Simulation summary

With BEEF-vdW, we obtain for TaPt6Pb (Amm2) a DOS near EF (about ±0.4 eV) of 0.528 states/eV per atom.
Calculations on PbTlGeO3F (P-6m2) (at 15 GPa) with r2SCAN yield an atomic volume of 16 Å^3/atom.
With r2SCAN+rVV10, we obtain for Ga2MnSbO8 (Cmmm) a DOS near EF (about ±0.4 eV) of 0.264 states/eV per atom, a spin polarisation of the electronic states near the Fermi level of 73.71 % and a largest atomic spin magnetic moment of 2.430 Bohr magnetons.
Calculations on TaSi3C4 (Amm2) (at 6 GPa) with LDA yield a DOS near EF (about ±0.2 eV) of 0.261 states/eV per atom.
With LDA, we obtain for Pd3InSn2 (P6/mmm) (remark: doubtful: it includes the strain energy of another functional's geometry) a ΔEf of -0.5 eV per atom.
With mBEEF, we obtain for CdMg3RbP3 (Pmm2) (on the lattice of CsMg3CdP3) an average electron effective mass of 0.43 m₀.
Calculations on Pd2Ba2TeSeO12 (C2) with HSE06 yield a calculated energy band gap of 3.3 eV.
Calculations on CdHgSTe (R3m) with PBEsol yield a B0 of 48 GPa.
Calculations on Nb2WReS8 (Pmm2) (Pmm2 order with 0% unlike pairs) with HSE06 yield a calculated energy band gap of 0.0 eV.
Calculations on zirconium monogermanide (ZrGe) (Pnma) with vdW-DF3-opt1 (remark: doubtful: it includes the strain energy of another functional's geometry) yield a ΔEf of -0.9 eV per atom.
Calculations on AlPrBaO4 (Cmcm) with r2SCAN (remark: doubtful) yield an average electron effective mass of 9.08 m₀.
With PBEsol, we obtain for Ba6MgHg (I4/mmm) (remark: without LO-TO splitting) a highest optical phonon frequency at Γ of 163 cm^-1.
Calculations on platinum monosilicide (PtSi) (P6_3/mmc) (on the lattice of PtGe) with PBEsol yield a C13 of 70.06 GPa, a C33 of 350.1 GPa, a C44 of 46.72 GPa, a Poisson's ratio (Voigt–Reuss–Hill average) of 0.329, a vL (polycrystal) of 4.305 km/s and a transverse acoustic velocity vT in polycrystalline form of 2.174 km/s.
With LDA, we obtain for C13H9BrN2O2Se (P2_1/c) (remark: doubtful) a hole effective mass mh* harmonically averaged over directions of 6.018 m₀.
With WC, we obtain for RuIn2 (P4/mmm) a DOS near EF (about ±0.4 eV) of 0.486 states/eV per atom.
With PBEsol+SOC, we obtain for Ce2NiRh5B2 (I4/mmm) a magnetization M of 0.1 μ_B/atom.
Calculations on La2Pd4GaAl3 (P-4m2) with r2SCAN yield a ΔEf of -0.9 eV per atom.
Calculations on dibarium trisilicate (Ba2Si3O8) (P2_1) (-0.75% biaxial strain in the (001) plane) with HSE06 yield an average electron effective mass of 0.46 m₀.
Calculations on AlB2-type Ga2Ba (P6/mmm) with PBEsol yield an atomic volume of 28 Å^3/atom.
Calculations on CaCu3InS4 (Ama2) with rSCAN (remark: doubtful: it includes the strain energy of another functional's geometry) yield a ΔEf of -0.8 eV per atom.
With r2SCAN+D3(BJ), we obtain for Pt4Zr3P4 (I-42m) an average electron effective mass of 0.28 m₀.
Calculations on Cd2Mg2S3Se (R3m) with PET-OMAD-S (machine-learned potential) yield a B0 of 55 GPa.
With BEEF-vdW, we obtain for HfV2SnS8 (P2/m) (remark: doubtful: it relaxed to a cell whose proportions differ from the given one's by over 8%) a DOS near EF (about ±0.4 eV) of 0.516 states/eV per atom, a spin polarisation of the electronic states near the Fermi level of 77.47 % and a largest atomic spin magnetic moment of 1.132 Bohr magnetons.
With r2SCAN, we obtain for ZnRhBa2Se6 (Fm-3m) a magnetization M of 0.3 μ_B/atom.
With SevenNet-0 (machine-learned potential), we obtain for Nb3Cu (Cmmm) a B0 of 140 GPa.
With PBEsol+D3, we obtain for CsRb2Au3Sb2 (R-3m) a ΔEf of -0.3 eV per atom.
With HSE06, we obtain for dipotassium monoxide (K2O) (P4_2/mnm) a calculated direct band gap of 1.871 eV.
With PBEsol, we obtain for SnPb2Cd2Se5 (I4/mmm) (at 4 GPa) a DOS near EF (about ±0.2 eV) of 0.154 states/eV per atom.
With HISS, we obtain for InCu3AuAg (P-3m1) (P-3m1 order with 0% unlike pairs) (remark: doubtful: it includes the strain energy of another functional's geometry) a configurational energy (P3m1 ordering taken as zero) of 26.44 meV per atom.
With PBEsol, we obtain for Y5As (R-3m) (remark: without LO-TO splitting) a highest optical phonon frequency at Γ of 226 cm^-1.
With PBEsol, we obtain for PbZn4SSe4 (I-4m2) a ΔEf of -0.6 eV per atom.
Calculations on GaAlCs2C4O12 (P-1) with HSE06 yield an atomic volume of 14 Å^3/atom.